Calculated properties

Crystal  Symmetry  Method  Remark  Formation enthalpy [eV per atom]
monoclinic Sc2GeSe  C2/c  GGA-PBEsol  -  -1.30
tetragonal La2GdAg  I4/mmm  GGA-PBEsol  -  -0.12
rhombohedral Sn4S6SeTe  R3m  GGA-PBEsol  -  -0.38
tetragonal Rb2CdGeTe4  I-42m  BEEF-vdW  -  -0.63
trigonal WMo2S2Te4  P3m1  LDA  doubtful: it includes the strain energy of another functional's geometry  -0.47
rhombohedral Mg2InN  R-3m  r2SCAN+SOC  -  -0.57
C5H5ClISb  P21/m  LDA  doubtful: it includes the strain energy of another functional's geometry  0.11
V3Ru3Ga2  R3m  r2SCAN+SOC  -  -0.44
orthorhombic In3GaAl2Sb6  Pmm2  PET-MAD-S 1.6 (machine-learned potential)  -  -0.23
Hf4CuAl  P4/mmm  r²SCAN  -  -0.21
monoclinic La3Si4Sn2  C2/m  GGA-PBEsol  -  -0.59
Hf3Zr3GaBi2  P-62m  HSE06  doubtful: it includes the strain energy of another functional's geometry  -0.51